formula, space group, system, functional, result
Mg3LiAg2, P4/mmm, -, DFT (PBEsol), atomic volume 18 Å^3/atom
monoclinic ordered Hf0.75Zr0.25PdGe, #8, +0.5% uniaxial deformation along [100], DFT (r2SCAN), length of lattice vector a 15.29 Å; lattice parameter b 4.268 Å; c lattice constant 7.405 Å; mass per unit volume 10.58 g/cm3; mean NN distance 2.612 Å; minimum first-shell coordination distance d_min of Hf 2.717 Å